Simulation summary

r2SCAN+SOC run on GaPt2YGe (P4/nmm), (1 0 0) surface, 8.3 Å film (remark: doubtful: it includes the strain energy of another functional's geometry) finished: E_surf = 1.27 J/m2
PET-OMAD-S (machine-learned potential) run on Cu5Pt (P2/m) finished: lowest q = 0 optical phonon frequency ν_opt (minus sign if imaginary) = 74.87 cm⁻¹
HSE06 hybrid DFT run on ordered In0.6Ga0.4Te0.6Se0.4 (I4/mmm), (1 0 0) surface, 6.2 Å film finished: theoretical electronic band gap = 0.00 eV
DFT (PBEsol) run on Ag6LaBa2 (P6/mmm), (10-10) surface, 14.4 Å film finished: electron work function = 2.96 eV
HSE06 hybrid DFT run on ordered Sc2CS0.5Se0.5 (P-6m2), (11-20) surface, 6.9 Å film finished: theoretical smallest direct gap = 1.861 eV
r2SCAN meta-GGA run on MnMoSc2 (P4mm), (1 1 0) surface, 6.4 Å film finished: mean nearest-neighbor separation = 2.587 Å, geometric slab thickness excluding atomic radii = 4.747 Å, shortest interatomic contact = 2.344 Å
DFT (PBEsol) run on NiPtCoFe (R3m), (11-20) surface, 3.9 Å film finished: electron work function = 4.83 eV
DFT (PBEsol) run on GaNi2Mg3 (Fd-3m), Ga-site Si, 1 in 4 finished: density of states within about 0.4 eV of the Fermi energy = 0.443 states/eV per atom